Calculated properties

At the DD-PBE0 on HSE06 geometries level, the lithium-sodium pair (Li_Mg–Na_Mg) in periclase (MgO) (charge -1, spin 1/2, about Cs symmetry, nucleus: Mg with 6 O at 2.03 to 2.12 Å, 2.11 Å from the atom with the most spin) (remark: HSE06, which gave the structure, may spread the hole too far) shows a quadrupole coupling eQVzz/h of ²⁵Mg of -3.27 MHz and a net spin on the atom (in its Voronoi cell) of 0.001 electrons.